ZrWS₂Te₂ (space group P3m1, No. 156), 4 GPa; rVV10 (remark: without LO-TO splitting); maximum zone-center phonon frequency (no LO-TO splitting): 374 1/cm
VMoN (space group P4/nmm, No. 129), in the unit cell of NbMoN; PET-OMAD-S (machine-learned potential) (remark: without LO-TO splitting); maximum zone-center phonon frequency (no LO-TO splitting): 586 1/cm